DFT results

substitutional O at the Se site in a freestanding 2H-WSe2 monolayer under a compressive biaxial strain of 2%; DFT-HSE06; most stable charge with Fermi level in mid gap: 0.00 e; only stable charge: 0.00 e
S interstitial inside the layer of free-standing monolayer 2H-WS2; dielectric-dependent range-separated hybrid r²SCAN (remark: a charge is only barely stable); most stable charge with Fermi level in mid gap: 0.00 e; highest stable charge: 2 e; lowest stable charge: -2 e
Re on Mo's site in free-standing monolayer MoS2 (2H) under 2% biaxial compression; DFT-HSE06 (remark: a charge is only barely stable); most stable charge with Fermi level in mid gap: 1 e; highest stable charge: 1 e; lowest stable charge: -1 e